First-principles data

- one Ti adatom at the A step of Mg(0001), the step with a square microfacet: r2SCAN+rVV10 (remark: this method missed its lab check on metal adatoms; one such structure, met by chance) adsorption energy from the free atom, once it has entered or rearranged the surface -3.301 eV
- one W adatom at the A step of Ag(111), the step with a square microfacet: r2SCAN+rVV10 (remark: this method missed its lab check on metal adatoms; one such structure, met by chance) adsorption energy from the free atom, once it has entered or rearranged the surface -3.819 eV
- individual Al adatom on Au(111) at +1.5% (tensile) in-plane biaxial strain: r2SCAN+rVV10 (remark: this method missed its lab check on metal adatoms; one such structure, met by chance) adsorption energy from the free atom, once it has entered or rearranged the surface -4.114 eV
- single Mo atom adsorbed on the Ir(111) surface at 1/4 ML S coverage: r2SCAN+rVV10 (remark: this method missed its lab check on metal adatoms; the added element's arrangement is assumed; one such structure, met by chance) adsorption energy from the free atom, once it has entered or rearranged the surface -4.612 eV